Simulation summary

G0W0@ωB97X-D3(BJ)//ωB97X-D3(BJ) predicts that gaseous GaMe2(tBu) (name: (tert-butyl)dimethylgallium) (remark: not checked against measurements) has a binding energy of occupied level 8, counted from the highest, with levels of like energy grouped of 15.6 eV, a binding energy of occupied level 9, counted from the highest, with levels of like energy grouped of 17.9 eV, a binding energy of occupied level 10, counted from the highest, with levels of like energy grouped of 21.7 eV, a binding energy of occupied level 11, counted from the highest, with levels of like energy grouped of 22.1 eV, a binding energy of occupied level 12, counted from the highest, with levels of like energy grouped of 24.9 eV and a binding energy of occupied level 13, counted from the highest, with levels of like energy grouped of 25.2 eV.
G0W0@ωB97X-D3(BJ)//ωB97X-D3(BJ) gives gaseous InMe2(nBu) (name: butyldimethylindium) (remark: not checked against measurements) a binding energy of occupied level 8, counted from the highest, with levels of like energy grouped of 14.4 eV, a binding energy of occupied level 9, counted from the highest, with levels of like energy grouped of 14.7 eV, a binding energy of occupied level 10, counted from the highest, with levels of like energy grouped of 16.0 eV, a binding energy of occupied level 11, counted from the highest, with levels of like energy grouped of 19.0 eV, a binding energy of occupied level 12, counted from the highest, with levels of like energy grouped of 20.3 eV and a binding energy of occupied level 13, counted from the highest, with levels of like energy grouped of 21.3 eV.
G0W0@ωB97X-D3(BJ)//ωB97X-D3(BJ) predicts that gaseous AlMe2(CF3) (name: dimethyl(trifluoromethyl)aluminium) (remark: not checked against measurements) has a binding energy of occupied level 8, counted from the highest, with levels of like energy grouped of 15.1 eV, a binding energy of occupied level 9, counted from the highest, with levels of like energy grouped of 16.2 eV, a binding energy of occupied level 10, counted from the highest, with levels of like energy grouped of 18.7 eV, a binding energy of occupied level 11, counted from the highest, with levels of like energy grouped of 19.2 eV, a binding energy of occupied level 12, counted from the highest, with levels of like energy grouped of 22.4 eV and a binding energy of occupied level 13, counted from the highest, with levels of like energy grouped of 22.6 eV.
G0W0@ωB97X-D3(BJ)//ωB97X-D3(BJ) predicts that gaseous InCl2Br (name: bromodichloroindium) (remark: not checked against measurements) has a binding energy of occupied level 8, counted from the highest, with levels of like energy grouped of 24.2 eV, a binding energy of occupied level 9, counted from the highest, with levels of like energy grouped of 24.5 eV, a binding energy of occupied level 10, counted from the highest, with levels of like energy grouped of 25.0 eV, a binding energy of occupied level 11, counted from the highest, with levels of like energy grouped of 26.6 eV, a binding energy of occupied level 12, counted from the highest, with levels of like energy grouped of 26.6 eV and a binding energy of occupied level 13, counted from the highest, with levels of like energy grouped of 26.8 eV.
G0W0@ωB97X-D3(BJ)//ωB97X-D3(BJ) predicts that gaseous ZnH(OEt) (name: ethoxohydridozinc) (remark: not checked against measurements) has a binding energy of occupied level 8, counted from the highest, with levels of like energy grouped of 16.0 eV, a binding energy of occupied level 9, counted from the highest, with levels of like energy grouped of 17.5 eV, a binding energy of occupied level 10, counted from the highest, with levels of like energy grouped of 17.6 eV, a binding energy of occupied level 11, counted from the highest, with levels of like energy grouped of 20.4 eV, a binding energy of occupied level 12, counted from the highest, with levels of like energy grouped of 24.0 eV and a binding energy of occupied level 13, counted from the highest, with levels of like energy grouped of 29.7 eV.
G0W0@ωB97X-D3(BJ)//ωB97X-D3(BJ) gives gaseous SnCl2(AsH3) (name: (arsine)dichlorotin) (remark: not checked against measurements) a binding energy of occupied level 8, counted from the highest, with levels of like energy grouped of 14.4 eV, a binding energy of occupied level 9, counted from the highest, with levels of like energy grouped of 15.6 eV, a binding energy of occupied level 10, counted from the highest, with levels of like energy grouped of 21.9 eV, a binding energy of occupied level 11, counted from the highest, with levels of like energy grouped of 23.7 eV and a binding energy of occupied level 12, counted from the highest, with levels of like energy grouped of 24.1 eV.
G0W0@ωB97X-D3(BJ)//ωB97X-D3(BJ) gives gaseous In(OH)3 (name: trihydroxoindium) (remark: not checked against measurements) a binding energy of occupied level 8, counted from the highest, with levels of like energy grouped of 25.5 eV and a binding energy of occupied level 9, counted from the highest, with levels of like energy grouped of 30.4 eV.
G0W0@ωB97X-D3(BJ)//ωB97X-D3(BJ) predicts that gaseous AlH2Ph (name: dihydrido(phenyl)aluminium) (remark: not checked against measurements) has a binding energy of occupied level 8, counted from the highest, with levels of like energy grouped of 14.5 eV, a binding energy of occupied level 9, counted from the highest, with levels of like energy grouped of 15.0 eV, a binding energy of occupied level 10, counted from the highest, with levels of like energy grouped of 15.5 eV, a binding energy of occupied level 11, counted from the highest, with levels of like energy grouped of 17.2 eV, a binding energy of occupied level 12, counted from the highest, with levels of like energy grouped of 19.5 eV and a binding energy of occupied level 13, counted from the highest, with levels of like energy grouped of 23.4 eV.